Calculated properties

formula; symmetry; method; site moments (Co) [μB]
intermetallic Fe6CoRh5; Immm, no. 71; DFT-r2SCAN; 2.03